Formula, Space group, System, Method, Bulk elastic modulus [GPa], expt.
AgGaS2, P-4m2, same cell size and shape as AgGaSe2, r2SCAN meta-GGA, 32, "unstrained AgGaS2 (chalcopyrite, I-42d): bulk modulus 67 GPa"